Computed values

Q: What does HISS give for Ag on In's site in zinc-blende InP [F-43m] (net spin 2 μB at charge 0 and 1 μB at charge -1) (remark: such values missed their lab check)?
A: The ΔE_rel at q = 0, initial geometry q = -1 is 0.14 eV, the Huang–Rhys factor in charge state 0, starting from the geometry of charge state -1 is 10, the effective phonon frequency ħΩ for charge state 0 in the 0/-1 configuration coordinate diagram is 12 meV, the ΔE_rel at q = -1, initial geometry q = 0 is 0.17 eV, the Huang–Rhys factor in charge state -1, starting from the geometry of charge state 0 is 11 and the effective phonon frequency ħΩ for charge state -1 in the 0/-1 configuration coordinate diagram is 14 meV.

Q: What does HSE06 give for Ru on Al's site in GaAlSb2 [P-4m2] (an ordered alloy) (remark: unreliable, as a larger cell changes the relaxation energy greatly)?
A: The dFC (electron capture, initial charge state +1) is 0.17 eV and the average vibrational quantum for electron capture by a centre of charge +1 is 17 meV.